Calculated properties

Within HSE06, PuBr3-type neodymium bromide (remark: 4f levels left out) is found to have a theoretical bandgap energy of 3.65 eV.

Within r2SCAN, SrPdGe in I4₁md is found to have a minimum Pd–Ge interatomic distance of 2.45 Å and a minimum Sr–Pd interatomic distance of 3.21 Å.

Sr2SiF8 in C2/m was studied in r2SCAN (remark: elastically unstable), where its density ρ equals 3.80 g/cm3.

Within r²SCAN+rVV10, SrHgPaBr₆ in P-31c is found to have a hull distance of 103 meV atom⁻¹, an energy of cohesion of 3.69 eV atom⁻¹, a density ρ of 4.56 g/cm3 and a formation energy E_f calculated with spin–orbit coupling (SOC) of -1.629 eV atom⁻¹.

Rh₄GaAs in Pmc2₁ was studied in r2SCAN, where its Re(ε) at 633 nm equals -2.8 and its Im(ε) at 633 nm equals 26.

Within r²SCAN+rVV10, Na₂Y₂NpS₆ in C2/m is found to have an electron effective mass along b of 1.9 m_e and an electron mass parallel to the a-axis of 6.1 m_e.

Ce(CN₂)F in Cmcm was studied in r2SCAN, where its CBM effective mass equals 33.00 m_e.

NiRh4In5 in P4/mmm was studied in r2SCAN, where its mean Ni Bader volume equals 13.9 Å3, its mean Rh Bader volume equals 18.0 Å3 and its mean In Bader volume equals 15.2 Å3.